Q: What does SevenNet-l3i5 (machine-learned potential) give for rock-salt zinc oxide (under biaxial strain of -1% in the (110) plane)?
A: The elastic strain energy is 1.735 meV per atom and the average in-plane normal stress (+ tensile, − compressive) is -2.709 GPa.

Task: estimate the MACE-MPA-0 (machine-learned potential) result for Sr2ScTaO6 (C2/c) (+0.5% biaxial strain in the (001) plane).
Answer: elastic strain energy 0.531 meV per atom and average in-plane normal stress (+ tensile, − compressive) 1.258 GPa

Task: estimate the optB88-vdW result for rhombohedral Ge₂ZrTiO₆ (R3m) (ε_[0001] = +2.4%, uniaxial).
Answer: elastic strain energy 2.653 meV per atom and uniaxial stress (tension positive) 2.631 GPa

Q: What does PBE give for monoclinic B₈N₇P (Cm) (ε_[100] = +0.8%, uniaxial)?
A: The elastic strain energy is 0.926 meV per atom and the uniaxial stress (tension positive) is 5.933 GPa.